Mn<sub>3</sub>Al in Pm-3n, #223 by DFT-PBEsol → calculated band gap 0.00 eV
ZrZn2Ge in P4/mmm by DFT-PBEsol → volume 16.1 Å³ per atom